Simulation summary

At the HSE06 on r²SCAN geometries level, an O atom (bonded to 4 In; 3.24 Å from the defect) at an O vacancy holding two H (charge 0; as two H on metals; the missing O was bonded to 2 In, 1 Ga and 1 Zn; nearest metals In at 2.1 Å, In at 2.1 Å, Ga at 2.3 Å, Zn at 2.8 Å and Ga at 3.3 Å) in a-InGaZnO (In:Ga:Zn = 3:1:2) (remark: such values missed their lab check; a learned potential made the glass; includes a lasting rearrangement of the glass) shows a C_Q(¹⁷O) of 1.27 MHz.
According to HSE06 ΔSCF on r²SCAN geometries, O on N's site next to O on N's site in beta-Si3N4 (P63/m) (charge 0, on the N site with 3 Si at 1.73 to 1.74 Å, atom: O with 2 Si at 1.61 to 1.62 Å, part of the defect) (remark: such values missed their lab check) has an O 1s core-level binding energy shift relative to substitutional O on the N site in charge state +1 of -2.61 eV.
At the B3LYP-D4/C-PCM level, the third intermediate in the aqueous cleavage of the Si-O bond of SiF3-OSi(CH3)3 (a cluster model of a silylated oxide or low-k film) by acid hydrolysis with H3O⁺ (3 further explicit waters, etchant at 1 mol/L, associative path; at this point: adduct) (remark: a structure keeps a stray imaginary mode) shows a Si–O(leaving group) distance of 1.851 Å.
According to r²SCAN+rVV10, the band of the antisymmetric deformation of GeH3 bonded to Ge (mixed with the antisymmetric deformation of GeH3 bonded to Si; 3 modes per cell) at the reacting site after the step Ge2H6(g) → GeH3* + GeH3* (at neighbouring atoms of two dimers in one row (bare Si and bare Ge)) on otherwise H-covered Si(001)-2×1 (2.4 nm² cell) (remark: not checked against measurements; this method's intensities are noisy on Si and Ge, and weak ones by twofold or more; the product may have lower forms) has an IIR per cell (E ⊥ surface) of 3.2 km/mol.